Calculations on the gas-phase reaction Ge(OtBu)4 + H2O → Ge(OH)(OtBu)3 + tBuOH with transition-state theory on PBE0-D3(BJ) (remark: not checked against measurements; the barrier from the reactants' complex may be much higher) yield a log10 k_eff (s⁻¹) per molecule at 100 Pa co-reactant pressure and 200 °C of -6.8, a log10 k_eff (s⁻¹) per molecule at 100 Pa co-reactant pressure and 300 °C of -5.2 and a log10 k_eff (s⁻¹) per molecule at 100 Pa co-reactant pressure and 400 °C of -4.1.